Crystal & System & Functional & Remark & Result \\
\hline
reaction Zr(CH3NCH2)* → Zr* + CH3NCH2* on Al-terminated D023-ZrAl3(110) & - & optB88-vdW//rev-vdW-DF2 & this method puts whole depositions too far uphill & reaction energy for separately adsorbed reactants and products 0.65 eV \\
the reaction SiI3CH3* → CH3* + SiI3* on Si-terminated Mo5Si3(110) & - & RPBE//rev-vdW-DF2 & not checked against measurements & reaction energy for separately adsorbed reactants and products -0.13 eV \\
a-Si2N2O (1.7 NH2 nm⁻², 3.4 OH nm⁻², 3.4 NH nm⁻²) & etch step (*NH)(*O)SiF2 + HF(g) → (*NH)SiF3 + *OH (HF breaking the Si-O back bond, with a neighbouring group of the surface as the proton's relay; once the site has reacted with 1 HF), at the Si (initially F 1.58/1.60 Å, O 1.62 Å, N 1.68 Å) where the 1.62 Å bond breaks, 1.18 nm² cell area & rev-vdW-DF2//r²SCAN+rVV10 & not checked against measurements; its edge-sharing tetrahedra may be unusually reactive; one patch of a glass that a learned potential made; one site of one small amorphous model; the surface is metastable, as it has a lower form & energy change on forming the product from the separated reactants -0.10 eV \\
the reaction SiH4* → SiH3* + H* on Ru(0001) precovered with 6.9 Cl per nm² & 1.02 nm² cell & RPBE//rev-vdW-DF2 & not checked against measurements; it may split as it lands & reaction energy for separately adsorbed reactants and products -0.11 eV \\
splitting of BHOC(CH3)(CHC(CH3)(O))* on Ir(100) into co-product adsorbates acetylacetonate (acac*) and BH* & acac: acetylacetonate & RPBE//rev-vdW-DF2 & not checked against measurements & reaction energy for separately adsorbed reactants and products -0.54 eV \\
reaction Al(CH3)2(Cp)* → Al(CH3)(Cp)* + CH3* on Al/Cu-terminated η2-CuAl(001) (axes b < c < a) & - & r²SCAN+rVV10//rev-vdW-DF2 & this method puts whole depositions too far uphill & reaction energy for separately adsorbed reactants and products 0.17 eV \\
CaMgSi2O6 (amorphous) & reaction Mg-O + NH3 → Mg-NH2 + H-O of one molecule with one Mg-O bond, one typical bond of length 1.99 Å, attacked Mg linked to 5 O, leaving O linked to 1 Si, 1 Mg and 1 Ca making 101° and 114° with the bond & PBE0-D3(BJ) on r²SCAN+rVV10 geometries & the same calculation in r2SCAN+rVV10 missed its lab check on reaction energies; a learned potential made the glass; other bonds change too; the search is unsure in glasses with a metal; the product is barely a minimum & reaction energy ΔE referenced to the isolated molecule and the bare glass, negative if favorable 1.75 eV \\
decomposition of *CH3OH to *CH3 and *OH on CH2CHCH2-modified Mo(321) (CH2CHCH2 coverage 2.7 nm⁻²) & 1.11 nm² surface supercell & rev-vdW-DF2 & not checked against measurements & reaction energy for separately adsorbed reactants and products -2.05 eV \\